Calculated properties

Q: What does r2SCAN give for Na$_4$CuCl$_5$ [C2/m]?
A: The mean atomic volume is 22 Å^3/atom.

Task: estimate the r2SCAN result for Co2AuGe4 [R-3m].
Answer: G-modulus 47 GPa and E 126 GPa

Q: What does r2SCAN give for Cs$_2$K$_2$Ge$_2$Ta$_2$Si$_2$O$_{15}$ [C2]?
A: The enthalpy of formation is -2.6 eV per atom.

Task: estimate the r²SCAN+rVV10 result for Nb4S9 [R3m].
Answer: mass density 3.72 g/cm³, ΔE vs. competing phases 114 meV/atom, E$_{coh}$ per atom 5.25 eV per atom and density of states at the Fermi level 0.60 per eV per atom

Task: estimate the HSE06 result for Hg$_2$BeBr$_2$Cl$_2$ [C2].
Answer: calculated minimum direct band gap 3.82 eV and calculated electronic band gap E$_g$ with SOC included 3.72 eV

Q: What does the study of adsorption in HSE06 (starting from r²SCAN+rVV10's structures) give for the (010) surface plane of CsRb$_2$VSe$_3$S [Cmc2$_1$]?
A: The E$_{ads}$(H) from HSE06 is 0.08 eV.

Q: What does r2SCAN give for Ag$_2$NiAlO$_4$ [P2/m]?
A: The mass density is 6.80 g/cm³, the ΔE vs. competing phases is 3 meV/atom, the E$_{coh}$ per atom is 4.66 eV per atom and the density of states at the Fermi level is 0.17 per eV per atom.

Task: estimate the LDA result for K$_4$Hf$_3$Ti$_9$N$_{16}$ [Pm] (compare: mixture).
Answer: volume V calculated within the local density approximation (LDA) 11.18 Å^3/atom and E$_f$ (LDA) -1.683 eV per atom

Q: What does r2SCAN give for Ni$_3$GaTe$_2$ [P6$_3$/mmc]?
A: The mean atomic volume is 18 Å^3/atom.

Q: What does r²SCAN+rVV10 give for Cs$_4$Ta$_2$Ni$_3$Zn$_2$As$_7$ [P-4m2]?
A: The G-modulus is 22 GPa and the E is 55 GPa.

Q: What does r2SCAN give for Ru$_2$Be [P-3m1]?
A: The G-modulus is 85.5 GPa and the E is 229 GPa.

Q: What does PBEsol give for BaSr$_2$Sc$_6$Zr$_6$Sb$_6$S$_3$ [Immm]?
A: The mean atomic volume is 24 Å^3/atom.

Task: estimate the r²SCAN+rVV10 result for Sr$_4$Sn$_5$As$_6$ [P3m1].
Answer: calculated electronic band gap 0.0 eV

Q: What does LDA give for CdZn3In2Al2As4S4 [P1]?
A: The hydrogenic donor binding energy is 11.0 meV, the donor Bohr radius is 56.9 Å and the static relative permittivity ε$_r$ screening a point charge is 11.5.

Q: What does the study of adsorption in the RPA (on RPBE's orbitals and structures) give for the (111) surface of Rh [Fm-3m]?
A: The ΔE$_{RPA}$(top − best non-top site) for CO is -0.14 eV.

Task: estimate the r²SCAN+rVV10 result for Cs$_2$Sr$_3$Ti$_4$O$_{11}$F$_2$ [Fmm2].
Answer: compression modulus 82 GPa